LuPdAl (P31m), gold substituting for palladium (Au_Pd) (6-fold site), site fraction 1/9
functional: GGA-PBEsol
energy of substitution: 0.39 eV

Ru2Si (Pnma), cobalt substituting for ruthenium (Co_Ru) (site 2 of 2), site fraction 1/16
functional: PET-OMat-S (machine-learned potential)
energy of substitution: 0.00 eV